Computed values

Task: estimate the the RPA on formation and cohesion (on r2SCAN's orbitals) result for Ca2TiO4 in I4/mmm.
Answer: E_coh (RPA) 5.80 eV/atom

Q: What does the RPA on formation and cohesion (on r2SCAN's orbitals) give for Y2O3 in R-3c?
A: The E_coh (RPA) is 7.05 eV/atom and the RPA formation energy is -3.87 eV/atom.
Experiment gives Y2O3 (Ia-3) a cohesive energy of 7.257 eV per atom (heats of formation) and a formation enthalpy of -440 kcal/mol, or -3.82 eV/atom (298 K).

Task: estimate the the RPA on formation and cohesion (on r2SCAN's orbitals) result for rock-salt SrTe in Fm-3m.
Answer: E_coh (RPA) 3.90 eV/atom and RPA formation energy -2.02 eV/atom
As measured, SrTe (Fm-3m) has a cohesive energy of 165 kcal/mol, or 3.58 eV per atom.

Task: estimate the the RPA on formation and cohesion (on r2SCAN's orbitals) result for cubic perovskite BaNbO3.
Answer: E_coh (RPA) 6.29 eV/atom and RPA formation energy -3.06 eV/atom

Task: estimate the the RPA on formation and cohesion (on r2SCAN's orbitals) result for YRh4Ge6 in I-42m.
Answer: E_coh (RPA) 5.12 eV/atom and RPA formation energy -0.566 eV/atom

Task: estimate the the RPA on formation and cohesion (on r2SCAN's orbitals) result for Y2AsS in R-3m.
Answer: E_coh (RPA) 5.55 eV/atom

Q: What does the RPA on formation and cohesion (on r2SCAN's orbitals) give for zincblende MgTe?
A: The E_coh (RPA) is 2.90 eV/atom and the RPA formation energy is -1.103 eV/atom.
Experimentally, MgTe (phase not stated) has a cohesive energy of 571 kJ/mol, or 2.96 eV per atom (heats of formation) and a formation enthalpy of -50 kcal/mol (298 K).

Q: What does the RPA on formation and cohesion (on r2SCAN's orbitals) give for LiIO4·3H2O in P63mc?
A: The E_coh (RPA) is 3.15 eV/atom and the RPA formation energy is -0.90 eV/atom.

Q: What does the RPA on formation and cohesion (on r2SCAN's orbitals) give for the Hf-Pd-Al compound HfPdAl in Amm2, #38?
A: The E_coh (RPA) is 5.03 eV/atom and the RPA formation energy is -0.649 eV/atom.

Q: What does the RPA on formation and cohesion (on r2SCAN's orbitals) give for zincblende HgSe?
A: The E_coh (RPA) is 1.61 eV/atom and the RPA formation energy is -0.23 eV/atom.
In experiments on it, the cohesive energy is 1.82 eV per atom (298 K) and the formation enthalpy is -58.6 kJ/mol (sphalerite).

Q: What does the RPA on formation and cohesion (on r2SCAN's orbitals) give for the hafnium titanium nickel hydride HfTiNi2H6 in Amm2, #38?
A: The E_coh (RPA) is 3.62 eV/atom.

Q: What does the RPA on formation and cohesion (on r2SCAN's orbitals) give for the Zn-Ga compound Zn3Ga in Pm-3m, #221?
A: The E_coh (RPA) is 1.47 eV/atom and the RPA formation energy is 0.04 eV/atom.

Q: What does the RPA on formation and cohesion (on r2SCAN's orbitals) give for the Ta-Mo-Ir compound Ta2MoIr in Fm-3m, #225?
A: The E_coh (RPA) is 7.84 eV/atom and the RPA formation energy is -0.408 eV/atom.

Task: estimate the the RPA on formation and cohesion (on r2SCAN's orbitals) result for the palladium telluride Pd6Te in R-3m, #166.
Answer: E_coh (RPA) 3.54 eV/atom and RPA formation energy -0.16 eV/atom

Task: estimate the the RPA on formation and cohesion (on r2SCAN's orbitals) result for the lithium magnesium platinum germanide LiMgPtGe in F-43m, #216.
Answer: E_coh (RPA) 3.67 eV/atom and RPA formation energy -0.61 eV/atom

Q: What does the RPA on formation and cohesion (on r2SCAN's orbitals) give for HfGe in Pnma?
A: The E_coh (RPA) is 5.74 eV/atom and the RPA formation energy is -0.64 eV/atom.